Simulation summary

crystal, space group, theory, optical reflectivity R at 450 nm [%], optical reflectivity R at 550 nm [%], optical reflectivity R at 633 nm [%], optical reflectivity R at 650 nm [%]
Ca2 Ni1 Pd3 Sn4, P-4m2, r²SCAN, 49, 59, 66, 68
Mo4 Rh1 Ta5, P4/mmm, r²SCAN, 51, 56, 61, 61
Mg5 Pd2 Sc1, Immm, r²SCAN, 64, 62, 70, 72
Hf2 Mo1 Pd1, P4/mmm, r²SCAN, 49, 53, 52, 52
Co2 Rh1 Ta1, P4/mmm, r²SCAN, 64, 62, 62, 61
Y3InC, Pm-3m, r²SCAN, 53, 44, 45, 45
Ag1 Ca1 Sn1 Y1, F-43m, r²SCAN, 53, 43, 46, 45
As1 Ba2 Pd3, Pmm2, r²SCAN, 43, 45, 45, 44
Sm2Ru5Ga9, I4/mmm, r²SCAN, 45, 49, 49, 50
MgPd2Zn3, C2/c, r²SCAN, 48, 58, 70, 71
As2 Pd1 Sr2, C2/m, r2SCAN+rVV10, 39, 37, 34, 33
Al1 La2 Pd2, Immm, r²SCAN, 42, 56, 62, 62
Au8 Mg2 Y1, C2/m, r²SCAN, 59, 70, 71, 71
Au1 Hf1 Mg1 Zn1, F-43m, r²SCAN, 41, 44, 55, 57
As1 Cu3 S4, I-42m, r²SCAN, 32, 30, 29, 29
Al1 Ga2 Pd4 Y1, R-3m, r²SCAN, 40, 61, 76, 78
Ga1 La1 Pt4, Cmmm, r²SCAN, 55, 58, 59, 59
Bi1 La2 Pd4 Sn3, P-4m2, r²SCAN, 36, 51, 55, 55
Hf3 N8 Sc5, R-3m, r²SCAN, 12, 9, 81, 84
As3 Se1 Sn4, Cmmm, r2SCAN+rVV10, 69, 73, 67, 65
Au6 Ga1 Mg5, Immm, r²SCAN, 85, 86, 85, 84
As1 Ge1 Ir1, P2_1/c, r²SCAN, 46, 44, 43, 44
Ga4 Zn3, R-3, r²SCAN, 92, 92, 93, 93
Ga1 Ru1 Sr1, P4/nmm, r²SCAN, 44, 42, 44, 44